Computed values

Sc3Ni2Zn9 (Immm, no. 71) | r2SCAN meta-GGA | density 6.52 g/cm³ | energy above competing phases 34 meV/atom | cohesive energy 2.80 eV/atom | states at Fermi level 0.65 per eV per atom
Sr5Ge3 (I4/mcm, no. 140) | r2SCAN meta-GGA (remark: only rough, in a semimetal) | ratio of the second-greatest to the greatest of the three principal plasma energies 1
SrV2O6 (Pbcn, no. 60) | r2SCAN's bands fitted to HSE06's (with spin-orbit coupling) | band gap of the bands used, in HSE06 with spin-orbit coupling 3.42 eV
Ba2GaGe (Amm2, no. 38) | r2SCAN meta-GGA (remark: the magnetic order is undecided) | largest atomic moment 0.10 μB | magnetisation 0.05 T | size of the spin polarisation at Fermi level 20 %